formula	space group	method	result
tetragonal TaMn5Al4	P4/mmm, No. 123	MACE-MPA-0 (machine-learned potential)	shear modulus (Hill average) 64.79 GPa; Young's modulus (Hill average) 166.8 GPa; elastic constant C11 166.4 GPa; elastic constant C12 127.3 GPa; elastic constant C13 98.83 GPa; elastic constant C33 194.3 GPa
orthorhombic PdAu2In6	Immm, No. 71	PET-MAD-S 1.6 (machine-learned potential)	shear modulus (Hill average) 16.56 GPa; Young's modulus (Hill average) 45.95 GPa; Poisson's ratio (Hill average) 0.388; longitudinal speed of sound in a polycrystal 3.083 km/s; transverse speed of sound in a polycrystal 1.321 km/s; elastic Debye temperature 156.0 K
CaThBr6	Pmma	SevenNet-0+D3(BJ) (machine-learned potential)	shear modulus (Hill average) 10.64 GPa; Young's modulus (Hill average) 28.09 GPa; Poisson's ratio (Hill average) 0.320
Cr2Mn3Al	P4/mmm	MACE-MPA-0 (machine-learned potential)	shear modulus (Hill average) 108.3 GPa; Young's modulus (Hill average) 261.9 GPa; elastic constant C11 257.0 GPa; elastic constant C12 87.03 GPa; elastic constant C13 84.79 GPa; elastic constant C33 329.6 GPa
monoclinic SrPbTi6O14	Pm, No. 6	MACE-MPA-0+D3(BJ) (machine-learned potential)	shear modulus (Hill average) 62.55 GPa; Young's modulus (Hill average) 162.2 GPa; highest zone-centre vibration of the computed cell 809.0 cm⁻¹; Poisson's ratio (Hill average) 0.296; longitudinal speed of sound in a polycrystal 6.612 km/s; transverse speed of sound in a polycrystal 3.557 km/s
ZrAuIn	P63mc	PET-OMAD-S (machine-learned potential)	shear modulus (Hill average) 43.00 GPa; Young's modulus (Hill average) 113.1 GPa; elastic constant C11 206.6 GPa; elastic constant C12 103.0 GPa; elastic constant C13 82.90 GPa; elastic constant C33 88.36 GPa
monoclinic ScPd6Ga2	C2/m, No. 12	PET-OMat-S (machine-learned potential)	shear modulus (Hill average) 20.81 GPa; Young's modulus (Hill average) 59.41 GPa; Poisson's ratio (Hill average) 0.427; longitudinal speed of sound in a polycrystal 4.123 km/s; transverse speed of sound in a polycrystal 1.469 km/s; elastic Debye temperature 198.3 K
monoclinic Sr6Te5Se	C2/m, No. 12	MACE-MPA-0 (machine-learned potential)	shear modulus (Hill average) 21.85 GPa; Young's modulus (Hill average) 54.20 GPa; highest zone-centre vibration of the computed cell 141.0 cm⁻¹; Poisson's ratio (Hill average) 0.240; longitudinal speed of sound in a polycrystal 3.697 km/s; transverse speed of sound in a polycrystal 2.162 km/s